Relaxed structures from a DFT study of the gas-phase ligand exchange MgCp2 + Al(CH3)3 → Mg(CH3)Cp + Al(CH3)2Cp

They can include metastable forms and fragments. Learned potentials proposed many of the starting structures.

A free molecule (6 C, 8 H and 1 Mg atoms, singlet), relaxed in ωB97X-D3(BJ):
15
pbc="F F F"
Mg 0.545 -0.038 0.427
C 2.173 -0.144 1.708
H 2.864 -0.96 1.434
H 1.867 -0.323 2.754
H 2.764 0.789 1.705
C -1.627 -0.688 -0.077
H -2.199 -1.368 0.556
C -0.795 -1.063 -1.169
H -0.617 -2.081 -1.519
C -0.263 0.124 -1.744
H 0.394 0.176 -2.614
C -0.767 1.232 -1.009
H -0.564 2.284 -1.216
C -1.609 0.731 0.021
H -2.166 1.33 0.743

An intermediate (1 Al, 13 C, 19 H and 1 Mg atoms, singlet), relaxed in ωB97X-D3(BJ):
34
pbc="F F F"
Mg 0.573 0.662 0.365
C 1.57 1.849 2.14
H 1.472 1.523 3.177
C 2.601 1.467 1.243
H 3.437 0.804 1.472
C 2.37 2.125 0.002
H 2.993 2.048 -0.89
C 1.2 2.915 0.139
H 0.762 3.549 -0.633
C 0.7 2.741 1.457
H -0.185 3.223 1.876
C -2.512 -0.455 1.386
H -3.397 0.17 1.515
C -2.41 -1.57 0.562
H -3.206 -1.992 -0.054
C -1.055 -2.05 0.601
H -0.753 -3.074 0.354
C -0.355 -1.217 1.559
H 0.649 -1.413 1.949
C -1.251 -0.242 2.014
H -1.029 0.535 2.749
Al -0.411 -1.179 -1.232
C -1.018 -2.207 -2.78
H -0.65 -3.247 -2.755
H -2.119 -2.251 -2.84
H -0.661 -1.764 -3.726
C 1.599 -1.167 -1.027
H 2.211 -0.795 -0.186
H 2.072 -0.768 -1.941
H 1.795 -2.255 -1.02
C -1.069 0.749 -1.272
H -0.533 1.328 -2.044
H -2.056 0.502 -1.695
H -1.331 1.454 -0.462
